Mg₆SSeTe₄ (P3m1) / HSE06 / lattice constant a 4.425 Å / lattice constant c 21.50 Å / density 3.494 g/cm³ / mean distance to the nearest neighbour 2.656 Å / shortest distance from Se to its first shell of neighbours 2.563 Å / longest distance from Se to its first shell of neighbours 2.641 Å
AgAuNiSn (P3m1), at 10 GPa / r²SCAN / lattice constant a 2.998 Å / lattice constant c 8.297 Å / density 12.40 g/cm³ / mean distance to the nearest neighbour 2.610 Å / shortest distance from Sn to its first shell of neighbours 2.501 Å / longest distance from Sn to its first shell of neighbours 2.501 Å
Ga₅NPAs₃ (Cm), at 2 GPa / HSE06 / lattice constant a 12.57 Å / lattice constant b 3.800 Å / lattice constant c 9.283 Å / density 5.356 g/cm³ / mean distance to the nearest neighbour 2.222 Å / shortest distance from N to its first shell of neighbours 1.962 Å
CuMo₂Al₃ (P4/mmm) / r²SCAN / lattice constant a 3.282 Å / lattice constant c 8.241 Å / density 6.293 g/cm³ / mean distance to the nearest neighbour 2.632 Å / shortest distance from Mo to its first shell of neighbours 2.513 Å / longest distance from Mo to its first shell of neighbours 2.864 Å